Calculated properties

NbP (I41md) was studied in PET-OMAD-S (machine-learned potential), where its shear modulus (Hill average) equals 92.67 GPa, its Young's modulus (Hill average) equals 236.8 GPa, its highest zone-centre vibration of the computed cell equals 383.4 cm⁻¹, its Poisson's ratio (Hill average) equals 0.278, its longitudinal speed of sound in a polycrystal equals 6.752 km/s and its transverse speed of sound in a polycrystal equals 3.746 km/s.
Within HSE06+D3(BJ), HfMoS3Te (P3m1) is found to have a density of states within about 0.2 eV of the Fermi level of 0.446 states/eV per atom.
Al3Ga2PAs4 (Imm2) (at 0.5 GPa) was studied in r²SCAN (remark: without LO-TO splitting), where its top optical phonon equals 429 cm-1.
RaIn2H6 (R3m) was studied in r²SCAN, where its calculated band gap equals 2.50 eV.
Experimentally, Ca2SiO4 (β (larnite), P21/c) has a refractive index of 1.715 (at 589 nm). Ca2SiO4 (P21/m) was studied in GGA-PBEsol, where its lowest optical phonon at the zone centre (negative if imaginary) equals -69.22 cm⁻¹, its mean electronic relative permittivity equals 3.203 and its long-wavelength refractive index (mean over directions) equals 1.790.
Ir4Mg4AlB (C2/m) was studied in PET-OMAD-S (machine-learned potential), where its shear modulus (Hill average) equals 56.33 GPa, its Young's modulus (Hill average) equals 148.2 GPa, its Poisson's ratio (Hill average) equals 0.316, its longitudinal speed of sound in a polycrystal equals 4.657 km/s, its transverse speed of sound in a polycrystal equals 2.417 km/s and its elastic Debye temperature equals 322.6 K.
Within r²SCAN, Hf2SiO (P63/mmc) ((0001)-plane biaxial strain: +1.5%) is found to have a lowest optical phonon at the zone centre (negative if imaginary) of 59.91 cm⁻¹.
Within GGA-PBEsol, A15 Cr3Ge ((001)-plane biaxial strain: -3%) (remark: without LO-TO splitting) is found to have a top optical phonon of 374 cm-1.
Within r²SCAN, Ba2Sr2Ti2Te7Se (P1) (remark: without LO-TO splitting) is found to have a top optical phonon of 337 cm-1.
Within r2SCAN+SOC, Mg3Pt2PdGa3 (P-62m) is found to have an energy of formation of -0.67 eV/atom.
Within SG4, RbYTe2 (P-3m1) is found to have an elastic Debye temperature of 181.9 K.
Zr3ScCd4 (I4mm) was studied in GGA-PBEsol, where its volume equals 21.2 Å³/atom.